Simulation summary

Formula, Case, Theory, Remark, Result
wet chemical oxidation of the Si-Si bond in silicon (cluster model Si(SiH₃)₂(OH)-SiH₃) by aqueous HO₂⁻, "no further explicit waters, etchant at 1 mol/L, multistep oxidation", LC-ωPBE-D3(BJ)/SMD//B3LYP-D4, "this method missed its lab check; the change with temperature is unreliable; with so few waters the separated reactants lie too high, so the etchant seems too reactive", "log10 of the Eyring rate per bond in s⁻¹ (80 °C, 1 mol/L of etchant) 6.1"
aqueous cleavage of the Si-O bond of Si(CH3)3-OSiH3 (a cluster model of a low-k organosilicate) by acetic acid, "3 further explicit waters, etchant at 1 mol/L, associative path", r2SCAN-D4/SMD//B3LYP-D4, this method missed its lab check; the change with temperature is unreliable, "log10 of the Eyring rate per bond in s⁻¹ (80 °C, 1 mol/L of etchant) -5.5"
Si-H cleavage by HF₂⁻(aq) in Si(OH)₃-H, "3 further explicit waters, etchant at 1 mol/L, associative path", PBE0-D3(BJ)/SMD//B3LYP-D4, this method missed its lab check; the change with temperature is unreliable, "log10 of the Eyring rate per bond in s⁻¹ (80 °C, 1 mol/L of etchant) 3.3"
aqueous Ge–Ge bond scission in the Ge model cluster GeH(GeH₃)F–GeH₃ by HF, "3 further explicit waters, etchant at 1 mol/L, associative path", LC-ωPBE-D3(BJ)/SMD//B3LYP-D4, this method missed its lab check; the change with temperature is unreliable; ωB97M-V's barriers for Ge and SiGe are far above those from measured etch rates, "log10 of the Eyring rate per bond in s⁻¹ (80 °C, 1 mol/L of etchant) -12.7"
"breaking of the Si-Sn bond in a cluster model of SiGeSn, SiH₃-SnH₃, on reaction with OH⁻ in the aqueous phase", "3 further explicit waters, etchant at 1 mol/L, associative path", DLPNO-CCSD(T)/CBS//B3LYP-D4 plus ωB97M-V/SMD solvation, this method missed its lab check; the change with temperature is unreliable, "log10 of the Eyring rate per bond in s⁻¹ (80 °C, 1 mol/L of etchant) 2.8"
HCl attack on GeH(GeH₃)₂–OH (molecular model of germanium) in water with cleavage of the Ge–O bond, "3 further explicit waters, etchant at 1 mol/L, its parts already together, associative path", r2SCAN-D4/SMD//B3LYP-D4, this method missed its lab check; the change with temperature is unreliable, "log10 of the Eyring rate per bond in s⁻¹ (80 °C, 1 mol/L of preassociated etchant) 8.2"
Si–N bond cleavage in the silicon oxynitride cluster model Si(OSiH₃)(NH₂)₂-NHSiH₃ by H₃PO₄ in aqueous solution, "3 further explicit waters, etchant at 1 mol/L, associative path", ωB97M-V/C-PCM//B3LYP-D4, "this method missed its lab check; the change with temperature is unreliable; probably overstates the barrier, as another protonated group would leave first; ωB97M-V's Si-N barriers are far below those from measured etch rates", "log10 of the Eyring rate per bond in s⁻¹ (80 °C, 1 mol/L of etchant) 4.5; log10 of the Eyring rate per bond in s⁻¹ (160 °C, 1 mol/L of etchant) 5.7"
aqueous reaction of HCl with B(OH)₂-OSi(OH)₃ (a model cluster for borosilicate glass) that breaks the B–O bond, "3 further explicit waters, etchant at 1 mol/L, its parts already together, associative path", ωB97M-V/C-PCM//B3LYP-D4, this method missed its lab check; the change with temperature is unreliable, "log10 of the Eyring rate per bond in s⁻¹ (80 °C, 1 mol/L of preassociated etchant) -1.6"
Si–Si bond cleavage by water in the presence of aqueous F⁻ in the Si model cluster SiH(SiH₃)₂-SiH₃, "3 further explicit waters, etchant at 1 mol/L, associative path", r2SCAN-D4/SMD//B3LYP-D4, this method missed its lab check; the change with temperature is unreliable, "log10 of the Eyring rate per bond in s⁻¹ (80 °C, 1 mol/L of etchant) -6.7"
the aqueous cleavage of the Si-H bond of Si(GeH3)(OH)2-H (a cluster model of SiGe) by F⁻, "3 further explicit waters, etchant at 1 mol/L, associative path", r2SCAN-D4/SMD//B3LYP-D4, this method missed its lab check; the change with temperature is unreliable, "log10 of the Eyring rate per bond in s⁻¹ (80 °C, 1 mol/L of etchant) 3.1"
H₃PO₄-assisted hydrolysis of the Si–O bond in the SiO₂ cluster model Si(OH)F₂-OSiH₃ in aqueous solution, "3 further explicit waters, etchant at 1 mol/L, associative path", DLPNO-CCSD(T)/CBS//B3LYP-D4 plus ωB97M-V/SMD solvation, this method missed its lab check; the change with temperature is unreliable, "log10 of the Eyring rate per bond in s⁻¹ (80 °C, 1 mol/L of etchant) 0.2; log10 of the Eyring rate per bond in s⁻¹ (160 °C, 1 mol/L of etchant) 0.5"
the aqueous cleavage of the Si-Ge bond of Si(GeH3)(OH)2-GeH3 (a cluster model of SiGe) by H3PO4, "3 further explicit waters, etchant at 1 mol/L, associative path", PBE0-D3(BJ)/SMD//B3LYP-D4, this method missed its lab check; the change with temperature is unreliable; ωB97M-V's barriers for Ge and SiGe are far above those from measured etch rates, "log10 of the Eyring rate per bond in s⁻¹ (80 °C, 1 mol/L of etchant) 0.0; log10 of the Eyring rate per bond in s⁻¹ (160 °C, 1 mol/L of etchant) 0.2"
aqueous cleavage of the Si-P bond of SiH2(OH)-PH2 (a cluster model of phosphorus-doped silicon) by HF, "3 further explicit waters, etchant at 1 mol/L, associative path", PBE0-D3(BJ)/SMD//B3LYP-D4, this method missed its lab check; the change with temperature is unreliable, "log10 of the Eyring rate per bond in s⁻¹ (80 °C, 1 mol/L of etchant) 3.4"
aqueous Si-N bond scission in Si(NH₂)F₂-NH₂ (a cluster representing silicon nitride) by HF in the presence of H₃O⁺, "3 further explicit waters, etchant at 1 mol/L, its parts already together, associative path", ωB97M-V/C-PCM//B3LYP-D4, this method missed its lab check; the change with temperature is unreliable; ωB97M-V's Si-N barriers are far below those from measured etch rates, "log10 of the Eyring rate per bond in s⁻¹ (80 °C, 1 mol/L of preassociated etchant) 0.3"
Al–N bond rupture by aqueous HF attack on the [Al(OH)₃–NH₂]⁻ cluster used to model AlN in alkali, "3 further explicit waters, etchant at 1 mol/L, a path on which the metal first binds the new group", r2SCAN-D4/SMD//B3LYP-D4, "this method missed its lab check; the change with temperature is unreliable; the metal has fewer neighbors than in many solids, so may react far more easily than its film; the metal may hold too few waters; ωB97M-V's barriers on metals are below measured ones", "log10 of the Eyring rate per bond in s⁻¹ (80 °C, 1 mol/L of etchant) 11.0"
aqueous-phase hydrolysis of the Sn-O linkage by H₃O⁺ in the Sn(OH)₃-OSn(OH)₃ cluster representing SnO₂, "no further explicit waters, etchant at 1 mol/L, hydrolysis", LC-ωPBE-D3(BJ)/SMD//B3LYP-D4, "this method missed its lab check; the change with temperature is unreliable; the metal has fewer neighbors than in many solids, so may react far more easily than its film; the metal may hold too few waters; with so few waters the separated reactants lie too high, so the etchant seems too reactive; ωB97M-V's barriers on metals are below measured ones; forms with a further bridge, which can be much lower, were left out", "log10 of the Eyring rate per bond in s⁻¹ (80 °C, 1 mol/L of etchant) 5.2; log10 of the Eyring rate per bond in s⁻¹ (160 °C, 1 mol/L of etchant) 6.6"
aqueous cleavage of the Si-O bond of Si(OPO(OH)2)(OSiH3)2-OSiH3 (a cluster model of SiO2) by water, "3 further explicit waters, in pure water, associative path", r2SCAN-D4/SMD//B3LYP-D4, this method missed its lab check; the change with temperature is unreliable, "log10 of the Eyring rate per bond in s⁻¹ (80 °C, in pure water) 2.4; log10 of the Eyring rate per bond in s⁻¹ (160 °C, in pure water) 4.1"
aqueous cleavage of the Si-Si bond of Si(OSiH3)(SiH3)2-SiH3 (a cluster model of silicon under its native oxide) by F⁻, "3 further explicit waters, etchant at 1 mol/L, associative path", LC-ωPBE-D3(BJ)/SMD//B3LYP-D4, this method missed its lab check; the change with temperature is unreliable, "log10 of the Eyring rate per bond in s⁻¹ (80 °C, 1 mol/L of etchant) -4.8"
Si-C bond breaking by aqueous F⁻/NH₄⁺ etchant in the SiF₃-CH₃ cluster model of low-k carbon-doped oxide, "3 further explicit waters, etchant at 1 mol/L, its parts already together, associative path", ωB97M-V/C-PCM//B3LYP-D4, this method missed its lab check; the change with temperature is unreliable, "log10 of the Eyring rate per bond in s⁻¹ (80 °C, 1 mol/L of preassociated etchant) -7.0"
H₃O⁺-assisted cleavage of the Si–O bond by HF in water for the SiF₃-OSiH₃ cluster model of SiO₂, "3 further explicit waters, etchant at 1 mol/L, its parts already together, associative path", ωB97M-V/C-PCM//B3LYP-D4, this method missed its lab check; the change with temperature is unreliable, "log10 of the Eyring rate per bond in s⁻¹ (80 °C, 1 mol/L of preassociated etchant) 3.3"
the aqueous cleavage of the Ga-Sb bond of Ga(OH)2(H2O)-SbH2 (a cluster model of GaSb) by OH⁻, "3 further explicit waters, etchant at 1 mol/L, hydrolysis", PBE0-D3(BJ)/SMD//B3LYP-D4, "this method missed its lab check; the change with temperature is unreliable; the metal has fewer neighbors than in many solids, so may react far more easily than its film; the metal may hold too few waters; ωB97M-V's barriers on metals are below measured ones", "log10 of the Eyring rate per bond in s⁻¹ (80 °C, 1 mol/L of etchant) 1.6"
"aqueous cleavage of the Zn-O bond of Zn(OH)(H2O)2-OSn(OH)3 (a cluster model of an oxide of In, Ga, Zn or Sn, such as IGZO or ITO) by H2O2 (keeping its O-O bond)", "3 further explicit waters, etchant at 1 mol/L, a path on which the metal first binds the new group", ωB97M-V/C-PCM//B3LYP-D4, "this method missed its lab check; the change with temperature is unreliable; the metal has fewer neighbors than in many solids, so may react far more easily than its film; the metal may hold too few waters; ωB97M-V's barriers on metals are below measured ones; forms with a further bridge, which can be much lower, were left out", "log10 of the Eyring rate per bond in s⁻¹ (80 °C, 1 mol/L of etchant) 8.5"
"breaking of the In-P bond in a cluster model of InP, InCl₂(H₂O)-PH₂, on reaction with OH⁻ in the aqueous phase", "3 further explicit waters, etchant at 1 mol/L, hydrolysis", LC-ωPBE-D3(BJ)/SMD//B3LYP-D4, "this method missed its lab check; the change with temperature is unreliable; the metal has fewer neighbors than in many solids, so may react far more easily than its film; the metal may hold too few waters; ωB97M-V's barriers on metals are below measured ones", "log10 of the Eyring rate per bond in s⁻¹ (80 °C, 1 mol/L of etchant) -0.7"
"aqueous cleavage of the Si-H bond of Si-H at a corner of a ten-atom cage cut from silicon and capped with H, as on a (111) face (a cluster model of silicon) by HF", "3 further explicit waters, etchant at 1 mol/L, direct path with no adduct", r2SCAN-D4/SMD//B3LYP-D4, this method missed its lab check; the change with temperature is unreliable, "log10 of the Eyring rate per bond in s⁻¹ (80 °C, 1 mol/L of etchant) -4.3"
the aqueous cleavage of the Si-H bond of SiH(SiH3)2-H (a cluster model of silicon) by NH2O⁻, "3 further explicit waters, etchant at 1 mol/L, associative path", DLPNO-CCSD(T)/CBS//B3LYP-D4 plus ωB97M-V/SMD solvation, this method missed its lab check; the change with temperature is unreliable, "log10 of the Eyring rate per bond in s⁻¹ (80 °C, 1 mol/L of etchant) -0.8"
NH₃-assisted hydrolysis of the Si–O bond in the SiO₂ cluster model Si(OSiH₃)₂F-OSiH₃ in aqueous solution, "3 further explicit waters, etchant at 1 mol/L, associative path", PBE0-D3(BJ)/SMD//B3LYP-D4, this method missed its lab check; the change with temperature is unreliable, "log10 of the Eyring rate per bond in s⁻¹ (80 °C, 1 mol/L of etchant) 2.1"
the aqueous cleavage of the Si-N bond of Si(NH2)3-NHSi(CH3)3 (a cluster model of SiCN) by HF, "3 further explicit waters, etchant at 1 mol/L, associative path", PBE0-D3(BJ)/SMD//B3LYP-D4, "this method missed its lab check; the change with temperature is unreliable; probably overstates the barrier, as another protonated group would leave first; ωB97M-V's Si-N barriers are far below those from measured etch rates", "log10 of the Eyring rate per bond in s⁻¹ (80 °C, 1 mol/L of etchant) 5.7"
wet chemical oxidation of the Si-Si bond in silicon (cluster model Si(OH)₃-SiH₃) by aqueous HO₂⁻, "6 further explicit waters, etchant at 1 mol/L, multistep oxidation", LC-ωPBE-D3(BJ)/SMD//B3LYP-D4, this method missed its lab check; the change with temperature is unreliable, "log10 of the Eyring rate per bond in s⁻¹ (80 °C, 1 mol/L of etchant) 2.9"
aqueous Ge–Ge bond scission in the Ge model cluster GeH₂(GeH₃)–GeH₃ by HF, "3 further explicit waters, etchant at 1 mol/L, direct path with no adduct", r2SCAN-D4/SMD//B3LYP-D4, this method missed its lab check; the change with temperature is unreliable; ωB97M-V's barriers for Ge and SiGe are far above those from measured etch rates, "log10 of the Eyring rate per bond in s⁻¹ (80 °C, 1 mol/L of etchant) -11.2"
Si–H bond cleavage in the silicon cluster model Si(SiH₃)F₂-H by OH⁻ in aqueous solution, "3 further explicit waters, etchant at 1 mol/L, associative path", LC-ωPBE-D3(BJ)/SMD//B3LYP-D4, this method missed its lab check; the change with temperature is unreliable, "log10 of the Eyring rate per bond in s⁻¹ (80 °C, 1 mol/L of etchant) 1.1"
"rupture of the Al–O linkage in [Al(OH)₃-OSi(OH)₃]⁻, a cluster model of aluminum silicate, on reaction with OH⁻ under aqueous conditions", "3 further explicit waters, etchant at 1 mol/L, hydrolysis", r2SCAN-D4/SMD//B3LYP-D4, "this method missed its lab check; the change with temperature is unreliable; continuum solvation is poor at so high a charge; the metal has fewer neighbors than in many solids, so may react far more easily than its film; the metal may hold too few waters; ωB97M-V's barriers on metals are below measured ones; forms with a further bridge, which can be much lower, were left out", "log10 of the Eyring rate per bond in s⁻¹ (80 °C, 1 mol/L of etchant) 6.1"
"breaking of the In-O bond in a cluster model of In₂O₃, In(OH)F(H₂O)-OIn(OH)₂(H₂O), on reaction with OH⁻ in the aqueous phase", "3 further explicit waters, etchant at 1 mol/L, hydrolysis", LC-ωPBE-D3(BJ)/SMD//B3LYP-D4, "this method missed its lab check; the change with temperature is unreliable; the metal has fewer neighbors than in many solids, so may react far more easily than its film; the metal may hold too few waters; ωB97M-V's barriers on metals are below measured ones; forms with a further bridge, which can be much lower, were left out", "log10 of the Eyring rate per bond in s⁻¹ (80 °C, 1 mol/L of etchant) 7.8"